Simulation summary

manganese titanium telluride MnTiTe3 (R-3, #148) by r2SCAN+rVV10 → shear modulus 25.3 GPa, Young's modulus 64.7 GPa, Poisson ratio 0.28, density 6.12 g/cm³, hydrostatic bulk modulus 49.3 GPa, universal anisotropy index 0.31
shandite-type Rh3In2S2 by r2SCAN → shear modulus 56.2 GPa, Young's modulus 144 GPa, Poisson ratio 0.28, density 8.03 g/cm³, hydrostatic bulk modulus 111 GPa, universal anisotropy index 0.27
tin vanadium oxide SnV2O7 (Pa-3, #205) by r2SCAN → shear modulus 31.9 GPa, Young's modulus 82.6 GPa, Poisson ratio 0.30, density 3.27 g/cm³, hydrostatic bulk modulus 67.3 GPa, universal anisotropy index 0.46
C8H12N6NiO6 (P2_1/c, #14) by r2SCAN+rVV10 → shear modulus 6.8 GPa, Young's modulus 18.5 GPa, Poisson ratio 0.37, density 1.80 g/cm³, hydrostatic bulk modulus 18.4 GPa, universal anisotropy index 18
SrAl4Sb2O12 (I4/m, #87) by r2SCAN → shear modulus 55.1 GPa, Young's modulus 148 GPa, Poisson ratio 0.34, density 4.98 g/cm³, hydrostatic bulk modulus 156 GPa, universal anisotropy index 12
Mn2FeCo2IrAl2 (P-4m2, #115) by r2SCAN → shear modulus 104 GPa, Young's modulus 257 GPa, Poisson ratio 0.24, density 8.86 g/cm³, hydrostatic bulk modulus 162 GPa, universal anisotropy index 0.99
scandium tin boride Sc3SnB (Pm-3m, #221) by r2SCAN → shear modulus 74.9 GPa, Young's modulus 175 GPa, Poisson ratio 0.17, density 4.37 g/cm³, hydrostatic bulk modulus 88.1 GPa, universal anisotropy index 0.10
AgZnAl4 intermetallic (C2/m, #12) by r2SCAN → shear modulus 39.1 GPa, Young's modulus 103 GPa, Poisson ratio 0.32, density 4.89 g/cm³, hydrostatic bulk modulus 95.2 GPa, universal anisotropy index 0.86
PtTi3S8 (R-3m) by r2SCAN+rVV10 → shear modulus 21.1 GPa, Young's modulus 53.3 GPa, Poisson ratio 0.26, density 4.16 g/cm³, hydrostatic bulk modulus 31.0 GPa, universal anisotropy index 7.0
C12H10N2O5Pb (Cc, #9) by r2SCAN+rVV10 → shear modulus 7.3 GPa, Young's modulus 19.6 GPa, Poisson ratio 0.34, density 2.45 g/cm³, hydrostatic bulk modulus 19.7 GPa, universal anisotropy index 2.7
TaMnRuSn intermetallic (F-43m, #216) by r2SCAN → shear modulus 126 GPa, Young's modulus 320 GPa, Poisson ratio 0.27, density 12.5 g/cm³, hydrostatic bulk modulus 236 GPa, universal anisotropy index 0.00
InS (indium monosulfide) (Pnnm, #58) by r2SCAN → shear modulus 19.5 GPa, Young's modulus 47.3 GPa, Poisson ratio 0.21, density 4.91 g/cm³, hydrostatic bulk modulus 19.8 GPa, universal anisotropy index 3.7 [measured: density = 5.18 g/cm³]
BaNiB2O5 (P1, #1) by r2SCAN+U → shear modulus 25.5 GPa, Young's modulus 66.7 GPa, Poisson ratio 0.31, density 4.21 g/cm³, hydrostatic bulk modulus 50.7 GPa, universal anisotropy index 2.5
RbScCr2O8 (C2/m) by r2SCAN → shear modulus 14.4 GPa, Young's modulus 36.4 GPa, Poisson ratio 0.26, density 2.94 g/cm³, hydrostatic bulk modulus 19.5 GPa, universal anisotropy index 2.2
hafnium platinum germanide HfPt5Ge (P4/mmm, #123) by r2SCAN → shear modulus 85.4 GPa, Young's modulus 227 GPa, Poisson ratio 0.33, density 17.9 g/cm³, hydrostatic bulk modulus 225 GPa, universal anisotropy index 0.17
Ca4EuO(BO3)3 (europium calcium oxyborate) (Cm, #8) by r2SCAN → shear modulus 42.6 GPa, Young's modulus 112 GPa, Poisson ratio 0.32, density 3.71 g/cm³, hydrostatic bulk modulus 105 GPa, universal anisotropy index 0.24
BaPtGaSn2 intermetallic (I4mm, #107) by r2SCAN → shear modulus 34.7 GPa, Young's modulus 88.9 GPa, Poisson ratio 0.28, density 8.42 g/cm³, hydrostatic bulk modulus 67.6 GPa, universal anisotropy index 0.08
AgCuHgGeS4 (I-4, #82) by r2SCAN → shear modulus 21.6 GPa, Young's modulus 58.6 GPa, Poisson ratio 0.36, density 5.55 g/cm³, hydrostatic bulk modulus 68.5 GPa, universal anisotropy index 0.86
MgNiAl2 intermetallic (Cmcm, #63) by r2SCAN → shear modulus 50.3 GPa, Young's modulus 128 GPa, Poisson ratio 0.27, density 3.66 g/cm³, hydrostatic bulk modulus 94.0 GPa, universal anisotropy index 0.57
europium silicide Eu2Si (Pnma, #62) by r2SCAN → shear modulus 16.1 GPa, Young's modulus 41.6 GPa, Poisson ratio 0.29, density 6.29 g/cm³, hydrostatic bulk modulus 30.3 GPa, universal anisotropy index 2.3
syngenite (K2Ca(SO4)2·H2O) by r2SCAN → shear modulus 18.7 GPa, Young's modulus 48.5 GPa, Poisson ratio 0.29, density 2.60 g/cm³, hydrostatic bulk modulus 38.0 GPa, universal anisotropy index 0.69 [measured: density = 2.6 g/cm³ (syngenite, listed as specific gravity)]
lanthanum erbium sulfide LaErS3 (P2_1/m, #11) by r2SCAN → shear modulus 38.5 GPa, Young's modulus 99.4 GPa, Poisson ratio 0.29, density 5.68 g/cm³, hydrostatic bulk modulus 79.5 GPa, universal anisotropy index 0.16
LaMgRh2Ga2 intermetallic (P-3m1, #164) by r2SCAN → shear modulus 44.8 GPa, Young's modulus 117 GPa, Poisson ratio 0.31, density 7.39 g/cm³, hydrostatic bulk modulus 99.4 GPa, universal anisotropy index 1.1
RbGeIO6 (P312, #149) by r2SCAN → shear modulus 31.3 GPa, Young's modulus 80.4 GPa, Poisson ratio 0.29, density 4.48 g/cm³, hydrostatic bulk modulus 49.6 GPa, universal anisotropy index 3.2